the aqueous oxidation of the Si-Si bond of SiH2(OH)-SiH3 (a cluster model of silicon) by H2O2 with HCl, 3 further explicit waters, etchant at 1 mol/L, its parts already together, multistep oxidation | PBE0-D3(BJ)/SMD//B3LYP-D4 (remark: this method missed its lab check) | Gibbs free energy of the reactant complex relative to the separated reactants at 25 °C 14.0 kJ mol⁻¹ | relative Gibbs energy of TS1 (Si-O bond forming and H transfer, 25 °C, separated reactants taken as zero) 38.7 kJ mol⁻¹ | ΔG for forming the first intermediate, an adduct, from the separate reactants at 25 °C 40.5 kJ mol⁻¹ | relative free energy at 25 °C of the adduct formed as the second intermediate, with the sum of the isolated reactants set to zero 42.7 kJ mol⁻¹ | Gibbs energy of the third transition state relative to the separated reactants (2 Si-O bonds form, Si-Si breaks, O-O breaks and H transfer, 25 °C) 81.9 kJ/mol | relative Gibbs energy of the post-reaction complex (25 °C, separated reactants as zero) -511.1 kJ mol⁻¹
bare Si(100), with buckled dimers (p(2×2)), C atom (bonded to 2 H, N and C; C-N 1.49 Å, C-C 1.52 Å; one of 2 alike) of intact adsorbed Zr(NEtMe)4, coverage 0.42 per nm² | HSE06 ΔSCF on r2SCAN+rVV10 geometries (remark: its lab check passed, but had no case like this; partly dissociated, with a bond stretched by over 18%) | C 1s binding energy (referenced to the vacuum level of the adsorbate-free surface, calibrated to one measured line) 290.91 eV
adsorbate-free MgO(100), ligand transfer O* + NbCl5 → O-NbCl4* + Cl*, which hands Cl to a top Mg atom (originally bonded to 5 O), 1.41 nm² cell | r2SCAN+rVV10 (remark: the saddle may be that of another motion) | Bader charge on the reacting Mg atom in the transition state 1.75 e | Bader charge on the reacting O atom in the transition state -1.28 e | Bader charge on the reacting Nb atom in the transition state 2.49 e | Bader charge on the reacting Cl atom in the transition state -0.87 e
GaF$_3$(01$\bar{1}$2) surface with one added formula unit of GaF$_3$, reaction GaI2* + F* → GaFI2(g) at the added Ga atom (originally bonded to 6 F), 2.01 nm² cell | HSE06-D3(BJ)//r2SCAN+rVV10 (remark: not checked against measurements) | etch product desorption energy 2.32 eV
GaN, complex formed by cadmium at the gallium position and arsenic at the nitrogen position (Cd$_{Ga}$–As$_{N}$), charge 0, spin 1/2, about Cs symmetry, nucleus: Ga with 4 N at 1.93 to 1.95 Å, 4.93 Å from the atom with the most spin, mean of 2 alike | DD-PBE0 on HSE06 geometries (remark: the isotropic part lacks core polarization) | ⁶⁹Ga isotropic hyperfine coupling 15.0 MHz | b(⁶⁹Ga) (axial hf term, A∥ = a + 2b) 2.41 MHz
bilayer of one H-WTe$_2$ layer on one polar α-In$_2$Se$_3$-type Ga$_2$S$_3$ layer, 1×1 on 1×1 cells, the polar layer strained to fit, the polar layer's dipole towards H-WTe2, which lies on its fourfold side | r2SCAN+rVV10 (remark: not checked against measurements) | calculated bandgap energy 1.18 eV
OH-terminated SiO$_2$(101) (α-cristobalite, single silanols, 4.9 OH nm⁻²), etch step (*CH2)SiF3 + HCl(g) → *CH3 + SiClF3(g) (HCl breaking the last Si-C back bond), 1.63 nm² cell | rev-vdW-DF2//r2SCAN+rVV10 (remark: not checked against measurements) | pre-reaction adsorption energy (negative = favorable) -0.43 eV | reaction energy ΔE$_r$ (free reactants → free products) -0.51 eV | final-state energy relative to the separated reactants (products still adsorbed) -0.68 eV | E$_{des}$ of the gaseous product 0.17 eV
amorphous Ga-Zn mixed oxide with a molar Ga-to-Zn ratio of 1:5, O atom (bonded to 1 Ga and 2 Zn; 3.09 Å from the defect) at an O vacancy (charge 0; the missing O was bonded to 1 Ga and 3 Zn; nearest metals Zn at 1.4 Å, Zn at 1.8 Å, Zn at 1.9 Å, Ga at 3.0 Å and Zn at 3.4 Å) | r2SCAN (remark: not checked against measurements; a learned potential made the glass; includes a lasting rearrangement of the glass; with the core hole its sign may differ) | initial-state O 1s core-level binding energy shift relative to the O average in the defect-free film -0.20 eV | initial-state chemical shift of the O 1s XPS binding energy from the same atom's defect-free value 0.10 eV
one Ta atom on free-standing pristine monolayer MoS$_2$ in the 1H phase, under 4% biaxial tension | HSE06+rVV10 on r2SCAN+rVV10 geometries (remark: not checked against measurements; the highest hop lies on one face, not in the crossing; assumes that the spin changes freely) | E$_b$ for penetration through the sheet, from the most stable site 2.92 eV
gas-phase protonolysis VOCl$_3$ + (CH$_3$)$_3$CNH$_2$ → VO((CH$_3$)$_3$CNH)Cl$_2$ + HCl | ωB97X-D3(BJ) | singlet TS entropy relative to isolated reactants (T = 298 K, p = 1 bar) -175.6 J/(mol K) | ZPE contribution to ΔH‡ relative to the separated reactants on the singlet surface -10.6 kJ mol⁻¹
initially clean Mo(211) after adsorption of 4.1 N atoms per nm², reaction NH3(g) → N(surface) + 3/2 H2(g), 0.97 nm² cell | r2SCAN+rVV10 (remark: this method missed its lab check; a rebuilt layer, which a real surface needn't reach; r2SCAN+rVV10's magnetism here may be an artefact) | mean reaction energy between zero coverage and this coverage -0.69 eV
nitrided Si(001)/SiO$_2$ stack, Si atom (bonded to 1 O at 1.69 Å, 1 N at 1.75 Å and 2 Si at 2.33 to 2.36 Å; bonded to the added O; 1.2 Å into the Si from the interface) at a regular Si-Si bond with added H and OH (charge 0; 1.0 Å into the Si from the interface) in a stack | PBEsol ΔSCF on HSE06 geometries (remark: atoms' shifts narrowly missed their lab check; one small model of the interface; the frozen core made Si's shifts 12% too large in test molecules) | Si 2p core-level shift relative to the same atom in the defect-free structure 0.63 eV | Si 2p core-level shift in the initial-state approximation, with respect to the same atom in the absence of the defect 0.30 eV | final-state (screening) contribution to the Si 2p binding energy shift relative to the same atom in the defect-free structure 0.33 eV
bromellite (BeO), gallium interstitial (Ga$_{i}$), in the lowest form on its migration path | r2SCAN (remark: a rival form or path lies close; not checked against measurements) | trace of the relaxation volume tensor for q = +1, E$_F$ at the VBM 20.5 Å3 | relaxation volume of the defect with charge +1, electron chemical potential at the CBM 28.4 Å3
clean, dimerized Si$_{0.5}$Ge$_{0.5}$(100) with p(2x2) dimer buckling, O atom (bonded to H and C) of intact adsorbed acetylacetone (enol), coverage 0.82 per nm² | PBEsol ΔSCF on r2SCAN+rVV10 geometries (remark: not checked against measurements; one random arrangement of the alloy) | ΔBE of O 1s with respect to O bonded to H and C in isolated gas-phase acetylacetone -1.71 eV
a single W adatom on Rh(111) under 1.5% of biaxial compression | PBEsol | shortest distance to an Rh atom at the transition state of the lowest-barrier hop 2.24 Å | Δz from the clean surface's topmost atom, at the saddle point of the hop with the lowest activation energy 1.69 Å | Bader charge at the saddle point of the lowest-barrier hop 0.71 e | magnitude of the adatom's Hirshfeld magnetic moment (spin only) at the easiest hop's transition state 0.00 μ_B
amorphous In-Ga-Zn oxide (In:Ga:Zn = 2:3:1), O atom (bonded to 2 In and 1 Zn; 2.76 Å from the defect) at interstitial H (charge +1; as a hydroxyl; nearest metals Zn at 2.5 Å, Ga at 2.6 Å, In at 2.6 Å, In at 2.7 Å and In at 2.7 Å) | LAK on r2SCAN geometries (remark: such values missed their lab check; a learned potential made the glass) | ¹⁷O quadrupolar coupling constant C_Q 4.96 MHz
reaction Sc(Me-amd)3* → Sc(CH3NC(CH3)NCH2)(Me-amd)2* + H* on Al/Sc-terminated Al3Sc(111) precovered with 2.5 CH3CH(CH2)CH3 per nm², 2.03 nm² cell, Me-amd: N,N'-dimethylacetamidinate | optB88-vdW//rev-vdW-DF2 (remark: the same calculation in rev-vdW-DF2 missed its lab check on clean surfaces' barriers) | activation barrier relative to the adsorbed reactant 1.00 eV | transition-state energy referenced to the vapor-phase reactant -1.29 eV | E$_{TS}$(covered) − E$_{TS}$(clean), both relative to the gas phase 0.52 eV
interstitial H in amorphous In-Mg oxide (In:Mg = 5:1), mean over sites | HSE06 (relaxed in HSE06) + transition-state theory with r2SCAN prefactors (remark: a learned potential made the glass; not checked against measurements) | order of magnitude (log10) of the per-second rate at which the proton moves to another O by its lowest-barrier hop at 100 °C, charge state +1 5.8 | order of magnitude (log10) of the per-second rate at which the proton moves to another O by its lowest-barrier hop at 250 °C, charge state +1 7.8
hexagonal La$_2$O$_3$, carbon at the lanthanum position (C$_{La}$), net spin 1 μB at charge +2 and 0 μB at charge +1 | DD-r2SCAN (remark: the same atoms are lower as another defect; such values missed their lab check) | effective vibrational quantum ħΩ at charge +2 along the generalized coordinate Q between charge states +2 and +1 22 meV | E$_{rel}$ (q = +1, from the q = +2 geometry) 1.48 eV | S (q = +1, from the q = +2 geometry) 53 | effective vibrational quantum ħΩ at charge +1 along the generalized coordinate Q between charge states +2 and +1 24 meV | spectral width of the emission at T = 0 K (e⁻ capture, initial q = +2) 0.54 eV
amorphous In-Ga mixed oxide with a molar In-to-Ga ratio of 2:1, O atom (bonded to 4 In at 2.08 to 2.24 Å), defect-free, quenched sample 5 | HSE06 on r2SCAN geometries (remark: such values missed their lab check; a learned potential made the glass) | ¹⁷O quadrupolar coupling constant C_Q 2.38 MHz
H* on Ir-precovered, Al/Ir-terminated IrAl(110) (15.6 Ir*/nm²), 1.02 nm² cell | rev-vdW-DF2 (remark: this method missed its lab check on clean surfaces) | formation energy with H$_2$(g) as the reference state -0.65 eV | weakening of adsorption relative to the clean surface (positive if weaker) -0.03 eV
hydroxylated α-Al$_2$O$_3$(0001) with a bridging OH density of 15.3 nm⁻², band of the bend of OH bonded to two Al (the lower in wavenumber of 2 such; 2 modes per cell) at the reacting site before the step O-H* + Ru(EtCp)2 → O-Ru(EtCp)* + EtCpH, 1.4 nm² cell | r2SCAN+rVV10 (remark: such values missed their lab check in r2SCAN+rVV10; less sure, as it couples to atoms that were held) | min. harmonic freq. in the band 776 cm⁻¹ | upper end of the band's harmonic frequency range 804 cm⁻¹
O interstitial near the amorphous Al$_2$O$_3$/amorphous In$_3$GaZn$_2$O$_8$ interface, 7.3 Å into the amorphous In3GaZn2O8 from interface 2, bonded to 1 In + 1 O + 1 Zn at charge +2, bonded to 2 In + 2 Zn at charge -2 | TASK (remark: one site in one model; not converged with the cell's size; the same calculation in HSE06 missed its lab check) | effective correlation energy U_eff at charge state +1 0.29 eV
the reaction SiH3N(CH3)2* → SiH2N(CH3)2* + H* on Ni/Si-terminated NiSi(111) precovered with 1.9 acac per nm², 1.54 nm² cell, acac: acetylacetonate | harmonic transition-state theory on optB88-vdW//rev-vdW-DF2 (remark: the same calculation in rev-vdW-DF2 missed its lab check on clean surfaces' barriers; the saddle has no imaginary mode on a rigid slab; may be too fast, as any rise to the separated fragments isn't counted) | common logarithm of the reaction probability per surface collision from the gas phase at 300 °C, layer blocking not included -2.3